Within DFT (r2SCAN), a (11-1)-oriented Zn2Si2AsP3 surface in C2 (terminated by ZnP over SiP, from the bulk band edges) is found to have an E_vac − E_VBM of 5.48 eV.
a (112)-oriented cristobalite-type boron phosphate surface in I-4 (terminated by a half-occupied layer of O over BP, from the bulk band edges) was studied in hybrid DFT (HSE06), where its electron affinity (EA) equals 2.77 eV.
a (110)-oriented CoBe5 surface in F-43m (terminated by a half-occupied layer of Be over CoBe3) was studied in DFT (r2SCAN), where its work function φ equals 4.57 eV.
Zn migration by the vacancy mechanism in ZnCrN2 in Pna21 (path: the easiest that leads in all three directions) was studied in r2SCAN on a learned potential's paths, where its migration energy for three-dimensional diffusion equals 1.07 eV.
Within r2SCAN+rVV10, a (001)-oriented PbCl2-type barium bromide chloride surface (terminated by Cl over Ba) is found to have a γ_surf of 0.30 J m-2.
Within r2SCAN+rVV10, MgCdTe2 in Pmc21 is found to have an E_hull of 4 meV/atom, a cohesive energy of the solid of 2.81 eV per atom, a D_calc of 4.78 g/cc and a ΔEf with SOC of -0.760 eV per atom.
Mg3HgS4 in Pmn21 was studied in r2SCAN with HSE06 band edges, where its p-type doping limit above the VBM equals 0.54 eV and its n-type pinning energy below the conduction band minimum equals 0.21 eV.
A cadmium atom occupying a gallium lattice site (Cd_Ga) in gallium nitride (GaN) was studied in DFT (r2SCAN), where its (0/-) defect level above the top of the valence band equals 0.24 eV. Measurements on GaN (P63mc) find a defect level above the valence band of 550 meV (for Cd, acceptor).